Computed values

(11-22) B8 aluminum arsenide surface; r2SCAN; r²SCAN ΔE_ads(Cl): -1.41 eV
Re6RuCN2 in P-6m2, #187; r2SCAN; magnetic moment: 0.00 Bohr magnetons per atom
Ni8OSe15 in Cm, #8; r2SCAN; volumetric mass density: 6.43 g/cm³; signed distance to the hull of all other phases (positive above): 83 meV per atom; atomisation energy per atom: 3.55 eV per atom; DOS at EF: 0.11 per eV per atom
CaY7Bi8 in Fm-3m; r2SCAN; volumetric mass density: 7.61 g/cm³; signed distance to the hull of all other phases (positive above): 8 meV per atom; atomisation energy per atom: 4.17 eV per atom; DOS at EF: 0.16 per eV per atom
(111) Cs3YF6 surface in Ia-3, #206; r2SCAN+rVV10; E_surf: 0.28 J/m²
Sr15Sn(CN2)16 in R3m, #160; B3LYP; theoretical E_gap: 4.28 eV
NaPb8Sn18Te27 in Fm-3m, #225; r2SCAN; volumetric mass density: 6.78 g/cm³; signed distance to the hull of all other phases (positive above): 5 meV per atom; atomisation energy per atom: 3.02 eV per atom; DOS at EF: 0.17 per eV per atom
RbKHfO2(O2) in C2/c; r2SCAN; magnetic moment: 0.00 Bohr magnetons per atom
KGaSe2 in C2/c, #15; r2SCAN+rVV10; magnetic moment: 0.00 Bohr magnetons per atom
NaCa3SiS3 in Pban, #50; r2SCAN; E_form: -1.82 eV per atom
Zn2PtO4 in Cm, (10-1) surface; r2SCAN (remark: may be polar); E_surf: 1.44 J/m²
Be7P3ON9 in Pmc2_1, #26; r2SCAN+rVV10; V/N: 7.7 Å3/atom
Hf5PbSnB8 in P3m1, #156; r2SCAN; magnetic moment: 0.00 Bohr magnetons per atom
CaC2-II in C2/c; HSE06; theoretical E_gap: 3.28 eV
Y2Bi12SnRuO24 in R-3, #148; r2SCAN; bulk modulus K: 63 GPa
BaSrSn in Pnma, #62; PBEsol; modulus of rigidity: 15 GPa; Young's modulus E: 38 GPa
(10-17) Hf2W3Al surface in R-3m, #166; r2SCAN; vacuum work function: 3.89 eV
CuMnO3 in P-1, #2; r2SCAN+U; V/N: 9.7 Å3/atom
CsHf6Si10Te2 in P-4m2, #115; r2SCAN; modulus of rigidity: 66 GPa; Young's modulus E: 160 GPa
(112) Sc2SiAs surface in I4_1/amd, #141; r2SCAN; E_surf: 0.91 J/m²
Rb2CdZn5O7 in Pmn2_1, #31; r2SCAN+rVV10; volumetric mass density: 5.80 g/cm³; signed distance to the hull of all other phases (positive above): 25 meV per atom; atomisation energy per atom: 3.65 eV per atom
LiBaAl3N4 in P-1; r2SCAN; V/N: 12.1 Å3/atom
WMo3BC3 in P-6m2, #187, dilute Cu impurity; r2SCAN; ΔH_sol(Cu): 2.52 eV; dissolution energy of copper at saturation: 2.52 eV; volume change per Cu solute atom: -1.4 Å^3; heat of solution at saturation minus that from the element: 0.00 eV
(103) BaRhPdInPb surface in P4/nmm, #129; r2SCAN; vacuum work function: 3.49 eV
HfW7 in Im-3m, #229; PBEsol; E_form: 0.00 eV per atom
(001) TcCu48Ge7 surface in Pmm2, #25; RPBE; RPBE-calculated hydrogen adsorption energy ΔE_H*: -0.18 eV; OH adsorption energy (RPBE): 0.00 eV; ΔE_H* − ΔE_OH* from RPBE: -0.18 eV
CuTiO3 (copper titanate) in P-1, #2; r2SCAN+U; bulk modulus K: 128 GPa
Ca2HfO4 in Pbam, (010) surface; r2SCAN; E_surf: 1.33 J/m²
Ni8Cr2O11 in P-3, #147, ion: Cu, by: interstitial, directions: 1; a search for hops corrected in HSE06 (with a learned potential, which alone relaxed some or all structures); HSE06-calculated migration energy Em of Cu_i along the easiest route: 3.07 eV
NiPt2Ag in R-3m, #166; r2SCAN; site magnetic moment (max.): 1.14 Bohr magnetons; saturation magnetic polarisation Js: 0.00 T; absolute spin polarisation at the Fermi level: 0.00 %; energy gain of the FM state over the most stable alternative spin configuration: -25.6 meV per magnetic atom
PtGaAl in R-3m, #166; r2SCAN; volumetric mass density: 9.37 g/cm³; signed distance to the hull of all other phases (positive above): 5 meV per atom; atomisation energy per atom: 4.84 eV per atom; DOS at EF: 0.36 per eV per atom
Y2Te3 in C2/m; r2SCAN+rVV10; magnetic moment: 0.00 Bohr magnetons per atom